Computed values

| formula | symmetry | system | functional | result |
|---|---|---|---|---|
| MoTi3CN3 | Amm2 | -1% biaxial strain in the (001) plane | DFT-r2SCAN | density of states within about 0.2 eV of the Fermi level 0.310 states/eV per atom |
| K5SrCaP3 | I-4m2 | - | revPBE+D3(BJ) | calculated smallest direct gap 0.538 eV |
| ordered PbSe0.5Te0.5 | P4/mmm | +0.75% uniaxial strain along [110] | GFN1-xTB (tight binding) | lowest optical phonon at the zone centre (negative if imaginary) -89.49 cm⁻¹ |
| Sn6SSe3Te2 | Pm | - | DFT-PBEsol | volume 27.4 Å³ per atom |